DFT results

At the r2SCAN+U level, CsPuHCl₆ [#1] shows a Pu spin moment magnitude (with SOC) of 3.64 μB and a total m_s (with SOC) of 3.85 μB per formula unit.